- monoclinic hafnia in P21/c, no. 14, Ba_Hf-Mg_Hf pair: r2SCAN (remark: the host may rearrange around Ba_Hf–Mg_Hf(0)) metastable transition level above valence band (0/-1) 0.51 eV